DFT results

Task: estimate the rev-vdW-DF2 result for NbS6SnV in Cm.
Answer: DOS near EF (about ±0.2 eV) 0.451 states/eV per atom, spin polarisation near the Fermi level 14.25 % and highest spin moment of any atom 0.752 Bohr magnetons

Task: estimate the HSE06 hybrid DFT result for Ba2C3 in Pnnm.
Answer: CBM effective mass 0.83 m₀

Q: What does HSE06 hybrid DFT give for CO2Ti6 in P-31m?
A: The lowest ω_opt(Γ) (< 0 if imaginary) is 167.2 1/cm.

Q: What does HSE06 hybrid DFT give for RhTi3 in Cmcm?
A: The calculated bandgap is 0.00 eV.